Computed values

We ran optB88-vdW//rev-vdW-DF2 on cyclo[CH(SiI3)CHCHCHCH] adsorbed on Si-terminated tetragonal MoSi2(112) (remark: the same calculation in rev-vdW-DF2 missed its lab check on binding energies) and found that its harmonic free energy of adsorption at 10 Pa (200 °C) is -0.63 eV, its harmonic free energy of adsorption at 10 Pa (300 °C) is -0.31 eV and its harmonic free energy of adsorption at 10 Pa (400 °C) is 0.02 eV.

We ran r2SCAN+rVV10//rev-vdW-DF2 on adsorbed CO$_{2}$ on Al/Ni-terminated NiAl(110) (remark: the same calculation in rev-vdW-DF2 missed its lab check on binding energies) and found that its harmonic free energy of adsorption at 10 Pa (200 °C) is 0.28 eV, its harmonic free energy of adsorption at 10 Pa (300 °C) is 0.53 eV and its harmonic free energy of adsorption at 10 Pa (400 °C) is 0.77 eV.